{"compound": "orthorhombic Hf₀.₅Zr₀.₅O₂(100) film on an amorphous SiO₂ substrate", "system": "Zr atom (bonded to 1 H at 2.03 Å and 6 O at 2.07 to 2.50 Å; bonded to the added H; 1.4 Å into the orthorhombic Hf0.5Zr0.5O2 from the interface) at an O vacancy with added 2 H (charge +2; 0.7 Å into the amorphous SiO2 from the interface) in a stack", "method": "HSE06", "remark": "one small model of the interface; the alloy is an ordered stand-in; includes a wider rearrangement of the stack", "ground-state intrinsic atomic orbital charge q_IAO of Zr [e]": 1.60}